First-principles data

MgGe₃S₂Se₂ (R-3m)
functional: r2SCAN+SOC
volume per atom: 20.6 Å³ per atom

Na3AuSe2 (R-3c)
functional: BLYP
harmonic average of the effective mass of holes over crystal directions: 1.042 m_e

CsLiSe (P4/nmm)
functional: hybrid DFT (HSE06)
computed VBM–CBM gap: 3.37 eV

V5Os (Cmmm)
functional: MACE-MPA-0 (machine-learned potential)
min. optical phonon freq. at Γ (imag. as negative): 169.7 cm-1